With DD-r²SCANH with spin-orbit coupling, we obtain for TlLaSnCl₆ in P3 a calculated E_gap of 4.56 eV.
With r²SCAN, we obtain for LiW₃O₉ in P4/mmm a signed spin polarisation of the current (majority +, minority −) of 0.0 %, a ħω_p (minimum over directions) of 3.73 eV, a maximum directional plasma frequency ωp,max of 3.87 eV, an electron mean free path–resistivity product λρ_0 of 25.2 10⁻¹⁶ Ω m², a (ρλ)_min (best transport axis) of 24.3 10⁻¹⁶ Ω m² and a resistivity times electron mean free path along the axis where the product is largest of 27.2 10⁻¹⁶ Ω m².
Calculations on Y₈Ru₄N₃ in P4mm with r²SCAN+rVV10 yield a cell volume per atom of 19.0 Å3/atom.
With r²SCAN, we obtain for Na₂PbSnF₆ in R3 a max. thickness-shear k² of 68.1 %.